compound	system	functional	remark	result
gaseous methylaluminium (AlMe)	Al atom (bonded to C), free molecule	all-electron r2SCAN ΔSCF on r2SCAN+rVV10 geometries	its lab check passed, but lacked some of these elements	Al 2p3/2 core-level shift with respect to Al bound to 3 Cl atoms in gaseous AlCl3 -1.83 eV
AlAs	Te–vacancy complex (TeAs–VAs), charge 0, atom: As with 4 Al at 2.44 to 2.46 Å, 4.1 Å from the defect	r2SCAN ΔSCF	such values missed their lab check; one k-point can split like atoms by about 0.3 eV	As 3d binding energy shift with respect to the pristine bulk -0.20 eV; As 3d BE shift due to initial-state effects, relative to the perfect lattice -0.15 eV; screening contribution to the As 3d binding-energy shift with respect to the pristine crystal -0.05 eV
an O vacancy with added NH near the interface of SiO2 on the polar faces of 4H-SiC (model 3)	0.8 Å into the amorphous SiO2 from interface 1, the Si face, (0001), of 4H-SiC against SiO2	HISS	one site in one model; one charge is only metastable; the passivant doesn't stay bonded at the defect; includes a wider rearrangement of the stack; its rebonding leaves an atom further out short of a bond; the same calculation in HSE06 missed its lab check	trap energy ET − EV for the +2/0 transition, with EV of 4H-SiC -0.01 eV
amorphous In-Zn-O with In:Zn = 1:1	O atom (bonded to 2 In and 2 Zn; 2.75 Å from the defect) at an O vacancy (charge +2; the missing O was bonded to 2 In and 2 Zn; nearest metals In at 2.2 Å, Zn at 2.3 Å, Zn at 2.5 Å, In at 2.7 Å and Zn at 2.9 Å)	HSE06 on r2SCAN geometries	such values missed their lab check; a learned potential made the glass; includes a lasting rearrangement of the glass	¹⁷O QCC (C_Q) 3.53 MHz
HfO2/SiO2/Si(110)	Hf atom (bonded to 6 O at 1.94 to 2.70 Å; 2.3 Å from the defect's centre; 1.4 Å into the amorphous HfO2 from the SiO2/HfO2 interface nearest the channel's upper face) at an O vacancy (charge +2; 0.6 Å into the amorphous SiO2 from the SiO2/HfO2 interface nearest the channel's upper face) in a stack	HSE06 ΔSCF	atoms' shifts narrowly missed their lab check; one small model of the interface; includes a wider rearrangement of the stack; a final state kept from drawing electrons into an empty level; the frozen core made Hf's shifts 21% too large in test molecules	Hf 4f binding energy shift relative to the average inside the defect-free amorphous HfO2 1.09 eV
rutile GeO2	Pt at the Ge position (PtGe), charge +1, spin 1/2, about D2h symmetry, nucleus: Ge with 6 O at 1.85 to 1.92 Å, 2.94 Å from the atom with the most spin, mean of 2 alike	PBEsol on HSE06 geometries	the isotropic part lacks core polarization	isotropic ⁷³Ge hyperfine constant 2.57 MHz; anisotropic ⁷³Ge hyperfine coupling constant b (A∥ = a + 2b) -0.02 MHz
interstitial oxygen near the interface between amorphous ZrO2 and the underlying amorphous Al2O3	0.2 Å into the amorphous Al2O3 layer from interface #2, charge-0 geometry bonded to 1 Al + 1 O + 2 Zr, charge--2 geometry bonded to 1 Al + 2 Zr	r²SCAN	one site in one model; not converged with the cell's size; the same calculation in HSE06 missed its lab check	(0/-2) charge transition level above the VBM of amorphous ZrO2 1.29 eV
N-on-O substitution close to the Al2O3/GaN(0001) heterointerface	1.8 Å into amorphous Al2O3 from interface 2 (N face, (000-1), of GaN), site bonded to 3 Al	HSE06	one site in one model; one charge is only metastable; the glass itself may hold the carrier; a lower electronic state wasn't relaxed; includes a wider rearrangement of the stack; this method missed its lab check; includes rebonding	ε_vert(+3→+2) − E_VBM(GaN) 1.41 eV; reorganization energy in the final charge state, q = +3 → +2 1.80 eV; ΔQ = (Σ mi ΔR_i²)^½ between charge states +3 and +2 6.2 amu^½ Å